First-principles data

an extra Rb atom in amorphous SiO2, charge +1, Fermi level at mid-gap, mean over cells' lowest sites; DD-PBE0 on r2SCAN geometries (remark: not checked against measurements; a learned potential made the glass); E_sol vs. isolated Rb atom -3.73 eV
zirconium(III) nitride (ZrN) in Fm-3m, #225, substitutional nickel on the nitrogen site; r²SCAN (remark: not checked against measurements); defect formation energy of dissolved Ni, chemical potentials set by bulk Ni and N2 4.84 eV
cobalt monosilicide (CoSi) in P213, #198, fluorine trapped by the cobalt vacancy, F coordination: 1 Si, incl. E_f(V_Co) vs. elemental Co, F source: F2 gas; r²SCAN (remark: not checked against measurements); energy of solution ΔE_sol (ZPE not included) 1.22 eV; solution energy E_sol including zero-point energy 1.24 eV
amorphous phase of HfSiO4, one Ar atom, most favorable site in one cell, center to nearest glass atom 3.32 Å before insertion, shortest contact after insertion 3.37 Å for Ar–O; r2SCAN on r2SCAN+rVV10 geometries (remark: not checked against measurements; a learned potential made the glass); incorporation energy relative to the isolated gas species (negative if bound) -0.10 eV
hydrogen-containing amorphous carbon (36 at.% H, cell formula C96H54), one He atom, most favorable site in one cell, center to nearest glass atom 2.77 Å before insertion, shortest contact after insertion 2.77 Å for He–H; PBE0-D3(BJ) on r2SCAN+rVV10 geometries (remark: not checked against measurements; the glass is a bond-switching model); incorporation energy relative to the isolated gas species (negative if bound) -0.05 eV
iridium monosilicide (IrSi) in Pnma, #62, nitrogen trapped by the iridium vacancy, 3 Si and 1 Ir around N, counting Ir vacancy formation relative to pure Ir, N supplied by NH3 with loss of H2; PBEsol on rescaled r2SCAN geometries (remark: not checked against measurements); energy of solution ΔE_sol (ZPE not included) 2.91 eV; heat of solution with the ZPE correction calculated in r2SCAN 2.51 eV
tantalum heminitride (Ta2N) in P-31m, #162, substitutional copper on the nitrogen site, most stable of the symmetry-inequivalent sites, chemical-potential limits from the pure elements or the onset of spontaneous vacancies, other compounds neglected; r²SCAN (remark: not checked against measurements); Cu impurity formation energy in the Ta-rich limit, referenced to bulk Cu 3.23 eV; Cu impurity formation energy in the N-rich limit, referenced to bulk Cu 6.32 eV
amorphous Si4O5N2, one Ne atom, at one cell's lowest site, centred 2.85 Å from the nearest atom of the undisturbed glass, closest contact Ne to O 2.87 Å; rev-vdW-DF2 on r2SCAN+rVV10 geometries (remark: not checked against measurements; a learned potential made the glass); incorporation energy relative to the isolated gas species (negative if bound) -0.09 eV
wolfram (W) in Pm-3n, #223, substitutional ruthenium impurity, most stable of the symmetry-inequivalent sites; optB86b-vdW on r2SCAN geometries (remark: not checked against measurements); E_sol(Ru) vs. bulk Ru -0.01 eV
phosphosilicate glass with one P to eight Si (modelled as Si32P4O74), one Cl2 molecule, at one cell's lowest site, centred 2.67 Å from the nearest atom of the undisturbed glass, closest contact Cl to O 2.84 Å; r2SCAN on r2SCAN+rVV10 geometries (remark: not checked against measurements; the glass is a bond-switching model); incorporation energy relative to the isolated gas species (negative if bound) 0.40 eV
hydrogenated amorphous silicon-carbon alloy (a-SiC:H) with 42 at.% H (model composition Si40C44H60), one H2O molecule, most favorable site in one cell, center to nearest glass atom 2.45 Å before insertion, shortest contact after insertion 1.74 Å for H–H; r2SCAN on r2SCAN+rVV10 geometries (remark: not checked against measurements; the glass is a bond-switching model); incorporation energy relative to the isolated gas species (negative if bound) -0.22 eV
scandium trialuminide (Al3Sc) in Pm-3m, #221, interstitial phosphorus atom, most stable site, P next to 5 Al and 4 Sc, host Al displaced off the lattice sites, P taken from P2 gas; r²SCAN (remark: not checked against measurements); energy of solution ΔE_sol (ZPE not included) 0.92 eV; solution energy E_sol including zero-point energy 0.95 eV
Ta4N5 in I4/m, #87, interstitial silicon atom; r²SCAN (remark: not checked against measurements); E_sol(Si) vs. bulk Si 2.75 eV
Sb interstitial in a-SiO2, net charge +1, Fermi energy at midgap, cell average over ground-state sites; HSE06 on r2SCAN geometries (remark: not checked against measurements; a learned potential made the glass); E_sol vs. isolated Sb atom 0.39 eV
Rh interstitial in a-HfO2, net charge +3, Fermi energy at midgap, cell average over ground-state sites; PBEsol on r2SCAN geometries (remark: not checked against measurements; a learned potential made the glass; the glass settled further in some cells); insertion energy relative to bulk Rh 3.30 eV; E_sol vs. isolated Rh atom -3.37 eV
molybdenum mononitride (MoN) in Pnma, #62, substitutional silicon on the nitrogen site, element-rich limits at μ_i = μ_i(pure element) or where a vacancy formation energy reaches zero, other compounds neglected; r²SCAN (remark: not checked against measurements; the perfect host can distort, which makes this less sure); Si impurity formation energy in the Mo-rich limit, referenced to bulk Si 3.37 eV; Si impurity formation energy in the N-rich limit, referenced to bulk Si 4.40 eV
moly disilicide (MoSi2) in I4/mmm, #139, interstitial copper atom; PBEsol on r2SCAN geometries (remark: not checked against measurements; may not be converged with the cell's size); E_sol(Cu) vs. bulk Cu 3.11 eV
an extra Ti atom in amorphous WSi2, relaxed from the largest voids, mean over sites; RPBE on r2SCAN geometries (remark: not checked against measurements; a learned potential made the glass); insertion energy relative to bulk Ti -1.15 eV
7 at.% F-doped silica glass (SiOF) modeled as Si36F8O68, one Ar atom, most favorable site in one cell, center to nearest glass atom 3 Å before insertion, shortest contact after insertion 3.08 Å for Ar–F; r2SCAN on r2SCAN+rVV10 geometries (remark: not checked against measurements; the glass is a bond-switching model); incorporation energy relative to the isolated gas species (negative if bound) -0.06 eV
tantalum(III) nitride (TaN) in P-62m, #189, fluorine trapped by the tantalum vacancy, energetically preferred Ta site, 3 Ta and 6 N around F, vacancy creation energy counted, F supplied by HF giving off H2, removed Ta transferred to its elemental reservoir; PBEsol on rescaled r2SCAN geometries (remark: not checked against measurements); energy of solution ΔE_sol (ZPE not included) 3.41 eV; heat of solution with the ZPE correction calculated in r2SCAN 3.38 eV
borophosphosilicate glass with three B and two P to 14 Si (modelled as Si28B6P4O75), one CO2 molecule, at one cell's lowest site, centred 2.71 Å from the nearest atom of the undisturbed glass, closest contact C to O 2.77 Å; rev-vdW-DF2 on r2SCAN+rVV10 geometries (remark: not checked against measurements; the glass is a bond-switching model); incorporation energy relative to the isolated gas species (negative if bound) -0.39 eV
an extra Na atom in amorphous ZrSiO4, charge +1, Fermi level at mid-gap, mean over cells' lowest sites; HSE06 on r2SCAN geometries (remark: not checked against measurements; a learned potential made the glass); E_sol vs. isolated Na atom -3.84 eV
an extra La atom in amorphous Si3N4, charge +3, Fermi level at mid-gap, mean over cells' lowest sites; PBEsol on r2SCAN geometries (remark: not checked against measurements; a learned potential made the glass; the guest binds to a flaw of the glass in some cells); insertion energy relative to bulk La -0.75 eV; E_sol vs. isolated La atom -5.50 eV
Ru interstitial in a-Nb2O5, net charge 0, mean of per-cell minimum-energy sites; HSE06 on r2SCAN geometries (remark: not checked against measurements; a learned potential made the glass; the glass settled further in some cells); E_sol vs. isolated Ru atom -3.51 eV
amorphous SiOCN containing 11 atomic percent hydrogen (modeled as Si40O40N18C10H14), one Ar atom, most favorable site in one cell, center to nearest glass atom 2.87 Å before insertion, shortest contact after insertion 2.86 Å for Ar–H; r2SCAN+rVV10 (remark: not checked against measurements; the glass is a bond-switching model); incorporation energy relative to the isolated gas species (negative if bound) -0.26 eV; E_sol(with ZPE) − E_sol(without ZPE) 0.01 eV
hydrogenated amorphous silicon carbonitride (SiCN:H) with 39% H (modelled as Si36N22C28H54), one CO molecule, at one cell's lowest site, centred 2.78 Å from the nearest atom of the undisturbed glass, closest contact C to H 2.69 Å; r2SCAN+rVV10 (remark: not checked against measurements; the glass is a bond-switching model; for the intact gas, which may also react with the glass); incorporation energy relative to the isolated gas species (negative if bound) -0.31 eV; E_sol(with ZPE) − E_sol(without ZPE) 0.03 eV
an extra Co atom in amorphous CaMgSi2O6, charge 0, mean over cells' lowest sites; r2SCAN+rVV10 on r2SCAN geometries (remark: not checked against measurements; a learned potential made the glass); insertion energy relative to bulk Co 2.47 eV; E_sol vs. isolated Co atom -2.42 eV
tungsten silicide (WSi2) in I4/mmm, #139, substitutional silver on the tungsten site; RPBE on r2SCAN geometries (remark: not checked against measurements; may not be converged with the cell's size); E_sol(Ag), μ_Ag = E_bulk(Ag), μ_W = E_bulk(W) 3.78 eV
amorphous Al2SiO5, one H2 molecule, at one cell's lowest site, centred 2.57 Å from the nearest atom of the undisturbed glass, closest contact H to O 2.38 Å; PBE0-D3(BJ) on r2SCAN+rVV10 geometries (remark: not checked against measurements; a learned potential made the glass); incorporation energy relative to the isolated gas species (negative if bound) 0.00 eV
nickel monosilicide (NiSi) in Pnma, #62, phosphorus trapped by the silicon vacancy, 6 Ni and 2 Si around P, counting Si vacancy formation relative to pure Si, P supplied by PH3 with loss of H2; PBEsol on rescaled r2SCAN geometries (remark: not checked against measurements); energy of solution ΔE_sol (ZPE not included) 0.12 eV; heat of solution with the ZPE correction calculated in r2SCAN -0.05 eV
Cu interstitial in a-Ni55W45, atom relaxed after insertion at the largest voids, unweighted mean over sites; r²SCAN (remark: not checked against measurements; a learned potential made the glass); insertion energy relative to bulk Cu 0.36 eV; solution energy at the easiest hop's saddle against bulk Cu 2.15 eV
interstitial Ga in porous organosilicate glass (SiCOH) (methyl:Si ratio 2:3), net charge +2, Fermi energy at midgap, cell average over ground-state sites; r2SCAN+rVV10 on r2SCAN geometries (remark: not checked against measurements; the glass is a bond-switching model); insertion energy relative to bulk Ga 4.95 eV; E_sol vs. isolated Ga atom 1.92 eV